{"formula": "In7NAs6", "sg": "R3m", "xc": "r²SCAN", "ΔH_f [eV atom⁻¹]": -0.24}
{"formula": "CuCo5", "sg": "C2/m", "xc": "GGA-PBEsol", "ΔH_f [eV atom⁻¹]": 0.07}
{"formula": "Cu2BaNb2O7", "sg": "I4/mmm", "xc": "r²SCAN", "ΔH_f [eV atom⁻¹]": -2.36}
{"formula": "Zn2HfPbO6", "sg": "R3", "xc": "HSE", "remark": "doubtful: it includes the strain energy of another functional's geometry", "ΔH_f [eV atom⁻¹]": -1.93}